[r2SCAN, quasi-harmonic to first order] rhombohedral RbBa3TaO6 (R-3c, rhombohedral): mean linear thermal expansion at 300 K by r2SCAN = 14.3 10⁻⁶/K, mean linear thermal expansion from 300 to 1000 K by r2SCAN = 15.1 10⁻⁶/K, mean Grüneisen parameter at 300 K by r2SCAN = 1.51, thermal pressure coefficient at 300 K by r2SCAN = 3.01 MPa/K
[r2SCAN+rVV10] trigonal ReN2H (P3m1, trigonal): density = 10.09 g/cm³, energy above competing phases = -87 meV/atom, cohesive energy = 5.25 eV/atom
[r2SCAN] trigonal Hf25Pd3Ge12 (P-31m, trigonal): formation energy = -0.67 eV per atom
[r2SCAN+rVV10] monoclinic Bi12Te17 (C2/m, monoclinic), NM calculation: volume = 42.8 Å³ per atom
[r2SCAN] tetragonal MoBe2 (110) (I4/mmm, tetragonal): work function = 4.27 eV
[r2SCAN] rhombohedral Zr3O2 (R-3c, rhombohedral): density = 7.06 g/cm³, energy above competing phases = 64 meV/atom, cohesive energy = 6.84 eV/atom, states at Fermi level = 0.16 per eV per atom
[r2SCAN] hexagonal Ta4Si3N8 (P63/mmc, hexagonal): formation energy = -0.87 eV per atom
[RPBE] tetragonal WMo2Si (P42/mmc, tetragonal) (remark: −1.79 eV and −1.36 eV on other faces): adsorption energy of N by RPBE = -1.67 eV
[r2SCAN+rVV10] orthorhombic PbTiO4 (Cmmm, orthorhombic): density = 7.32 g/cm³, energy above competing phases = 52 meV/atom, cohesive energy = 5.39 eV/atom
[r2SCAN] monoclinic FeTa35N18 (Cm, monoclinic): density = 15.44 g/cm³, energy above competing phases = 30 meV/atom, cohesive energy = 7.84 eV/atom, states at Fermi level = 0.31 per eV per atom
[r2SCAN] rhombohedral Cd2Sn5Te8 (R-3m, rhombohedral): density = 6.07 g/cm³, energy above competing phases = 54 meV/atom, cohesive energy = 2.72 eV/atom, states at Fermi level = 0.44 per eV per atom
[r2SCAN+rVV10] hexagonal CsGdO2 (P63/mmc, hexagonal): calculated band gap = 3.20 eV
[r2SCAN] Ba3CaCu5Ag (P21/m): density = 5.45 g/cm³, cohesive energy = 3.09 eV/atom, states at Fermi level = 0.519 per eV per atom
[r2SCAN+rVV10] tetragonal BaGa2Te4 (P4/nbm, tetragonal): calculated band gap = 0.78 eV
[r2SCAN] Y8AlSi2O16(AsO4) (P1): magnetic moment = 0.00 μB per atom
[r2SCAN] cubic PaVSiO7 (P213, cubic), element: O: energy of a vacancy of O in a face = 3.33 eV
[r2SCAN] Ca3AuN (Pm-3m), (110) surface: work function = 2.68 eV
[PBEsol] ilmenite CdTiO3: density = 5.92 g/cm³, energy above competing phases = -22 meV/atom; vs measured: density = 5.8 g/cm³ (ilmenite)
[r2SCAN+rVV10] trigonal KMo4C14S8 (P3, trigonal): magnetic moment = 0.00 μB per atom
[r2SCAN] Cs6RhPd23Te12 (Cm): formation energy = -0.48 eV per atom
[HSE06] monoclinic LiAg2CuSi2S6 (Pc, monoclinic): formation energy = -0.66 eV per atom
[r2SCANh] tetragonal PaNb7B8O32 (I-42m, tetragonal): calculated band gap = 3.99 eV
[r2SCAN+rVV10] tetragonal CuHg2AlSe4 (I-4, tetragonal): bulk modulus = 63 GPa
[HSE06] MnU4N8 (I4/mmm): calculated least direct gap = 0.25 eV